Computed values

- gas-phase dissociative ionization e⁻ + HNEt2 → NEt2⁺ (rearranged) + H + 2 e⁻, parent molecule: diethylamine: ωB97M-V//ωB97X-D3(BJ) thermochemical threshold E_th(0 K) 9.02 eV
- gas-phase dissociative electron attachment e⁻ + CH2OMe → OCH3⁻ + CH2, parent molecule: methoxymethyl radical: PBE0-D3(BJ)//ωB97X-D3(BJ) (remark: not checked against measurements) thermochemical threshold E_th(0 K) 2.69 eV
- electron-impact ion-pair formation from gas-phase GaHI giving GaH⁺ and I⁻: r2SCAN-D4//ωB97X-D3(BJ) (remark: not checked against measurements) thermochemical threshold E_th(0 K) 7.33 eV
- GeI2 + I⁻ channel of DEA to gaseous GeI3: B2GP-PLYP-D3(BJ)//ωB97X-D3(BJ) (remark: not checked against measurements) thermochemical threshold E_th(0 K) -1.80 eV